DFT-r2SCAN gives V_O–2H complex near the interface of a-ZrO$_{2}$ on a-SiO$_{2}$ (0.3 Å into the amorphous ZrO2 from interface 1) (remark: one site in one model; a lower structure may be missing; the passivant doesn't stay bonded at the defect; a nearby site is lower; a lower state of another sort isn't counted; an unsure charge correction; not checked against measurements) an E$_{bind}$ (>0 if bound) with respect to 2 separate H_i at 4.0 Å inside a-SiO$_{2}$, E$_{F}$ at the a-ZrO$_{2}$ valence-band maximum of 1.39 eV. DFT-r2SCAN predicts that V_O–2H complex near the interface of a-HfO$_{2}$ on a-SiO$_{2}$ (1.5 Å into the amorphous SiO2 from interface 1) (remark: one site in one model; the passivant doesn't stay bonded at the defect; includes a wider rearrangement of the stack; an unsure charge correction; its depth differs with its charge; not checked against measurements) has an E$_{bind}$ (>0 if bound) with respect to 2 separate H_i at 4.0 Å inside a-SiO$_{2}$, E$_{F}$ at the a-HfO$_{2}$ valence-band maximum of 1.18 eV.